Computed values

Y2Pd6B (Fm-3m), (111) surface by r2SCAN meta-GGA -> work function φ 4.40 eV
NaY2S3 (P63/mmc), (0001) surface by r2SCAN meta-GGA -> work function φ 1.07 eV